Computed values

Compound  Symmetry  System  Functional  Remark  Result
hexagonal Ge3 La2 Zn6  P-62m, No. 189  electrons in the conduction band  HSE06 + SOC  -  Seebeck coefficient at 300 K (doping 1e+18 per cm³) -35 μV/K; Seebeck coefficient at 300 K (doping 1e+19 per cm³) -35 μV/K; Seebeck coefficient at 300 K (doping 1e+20 per cm³) -36 μV/K; Seebeck coefficient at 300 K (doping 1e+21 per cm³) -18 μV/K
rhombohedral Mo1 O6 W1  R3m, No. 160  electrons in the conduction band  HSE06 + SOC  -  Seebeck coefficient at 300 K (doping 1e+18 per cm³) -607 μV/K; Seebeck coefficient at 300 K (doping 1e+19 per cm³) -409 μV/K; Seebeck coefficient at 300 K (doping 1e+20 per cm³) -211 μV/K; Seebeck coefficient at 300 K (doping 1e+21 per cm³) -71 μV/K
Ba2InSbSe5  Cmc21  electrons  HSE06 + SOC  -  Seebeck coefficient at 300 K (doping 1e+18 per cm³) -370 μV/K; Seebeck coefficient at 300 K (doping 1e+19 per cm³) -207 μV/K; Seebeck coefficient at 300 K (doping 1e+20 per cm³) -115 μV/K; Seebeck coefficient at 300 K (doping 1e+21 per cm³) -19 μV/K
monoclinic Cl1 H2 Nd1 O2  P2_1/m, No. 11  electrons in the conduction band  r2SCAN + SOC  -  Seebeck coefficient at 300 K (doping 1e+18 per cm³) -489 μV/K; Seebeck coefficient at 300 K (doping 1e+19 per cm³) -294 μV/K; Seebeck coefficient at 300 K (doping 1e+20 per cm³) -122 μV/K; Seebeck coefficient at 300 K (doping 1e+21 per cm³) -40 μV/K
CuInSeS  I212121  holes  r2SCAN + SOC  The undoped crystal's own electrons and holes change the coefficient by 10 μV/K or more up to 10¹⁸ per cm³ at 300 K, up to 10¹⁹ at 600 K and up to 10²⁰ at 900 K, and the second set's often at heavier doping and lower temperature too. Those values, of which some even have their sign reversed, hang on the gap, and on giving electrons and holes the same relaxation time. r2SCAN usually makes a gap too narrow. HSE06 gives these bands a gap of 0.97 eV  Seebeck coefficient at 300 K (doping 1e+18 per cm³) 474 μV/K; Seebeck coefficient at 300 K (doping 1e+19 per cm³) 381 μV/K; Seebeck coefficient at 300 K (doping 1e+20 per cm³) 208 μV/K; Seebeck coefficient at 300 K (doping 1e+21 per cm³) 74 μV/K
tetragonal Ba1 S1 Se2  P-42_1m, No. 113  p-type transport  r2SCAN + SOC  The undoped crystal's own electrons and holes change the coefficient by 10 μV/K or more up to 10¹⁸ per cm³ at 900 K, and the second set's often at heavier doping and lower temperature too. Those values hang on the gap, and on giving electrons and holes the same relaxation time. r2SCAN usually makes a gap too narrow. HSE06 gives these bands a gap of 1.86 eV  Seebeck coefficient at 300 K (doping 1e+18 per cm³) 581 μV/K; Seebeck coefficient at 300 K (doping 1e+19 per cm³) 388 μV/K; Seebeck coefficient at 300 K (doping 1e+20 per cm³) 228 μV/K; Seebeck coefficient at 300 K (doping 1e+21 per cm³) 136 μV/K
monoclinic Ca1 Ga4 O7  C2/c, No. 15  p-type transport  HSE06 + SOC  -  Seebeck coefficient at 300 K (doping 1e+18 per cm³) 686 μV/K; Seebeck coefficient at 300 K (doping 1e+19 per cm³) 488 μV/K; Seebeck coefficient at 300 K (doping 1e+20 per cm³) 289 μV/K; Seebeck coefficient at 300 K (doping 1e+21 per cm³) 82 μV/K
beta-GaS  -  electrons in the conduction band  HSE06 + SOC  -  Seebeck coefficient at 300 K (doping 1e+18 per cm³) -617 μV/K; Seebeck coefficient at 300 K (doping 1e+19 per cm³) -419 μV/K; Seebeck coefficient at 300 K (doping 1e+20 per cm³) -225 μV/K; Seebeck coefficient at 300 K (doping 1e+21 per cm³) -56 μV/K
orthorhombic Cd1 Li2 O4 Si1  Pmn2_1, No. 31  p-type transport  r2SCAN + SOC  -  Seebeck coefficient at 300 K (doping 1e+18 per cm³) 736 μV/K; Seebeck coefficient at 300 K (doping 1e+19 per cm³) 538 μV/K; Seebeck coefficient at 300 K (doping 1e+20 per cm³) 341 μV/K; Seebeck coefficient at 300 K (doping 1e+21 per cm³) 161 μV/K
Li3In2(PO4)3  R-3  electrons  r2SCAN + SOC  -  Seebeck coefficient at 300 K (doping 1e+18 per cm³) -421 μV/K; Seebeck coefficient at 300 K (doping 1e+19 per cm³) -229 μV/K; Seebeck coefficient at 300 K (doping 1e+20 per cm³) -77 μV/K
orthorhombic Cd1 Mg1 Te2  Pmn2_1, No. 31  electrons in the conduction band  r2SCAN + SOC  -  Seebeck coefficient at 300 K (doping 1e+18 per cm³) -265 μV/K; Seebeck coefficient at 300 K (doping 1e+19 per cm³) -102 μV/K; Seebeck coefficient at 300 K (doping 1e+20 per cm³) -27 μV/K
orthorhombic RbF·H2O  Pnma, No. 62  p-type transport  HSE06 + SOC  The holes are so heavy that they may hop rather than move in bands, which the calculation assumes  Seebeck coefficient at 300 K (doping 1e+18 per cm³) 804 μV/K; Seebeck coefficient at 300 K (doping 1e+19 per cm³) 606 μV/K; Seebeck coefficient at 300 K (doping 1e+20 per cm³) 407 μV/K; Seebeck coefficient at 300 K (doping 1e+21 per cm³) 210 μV/K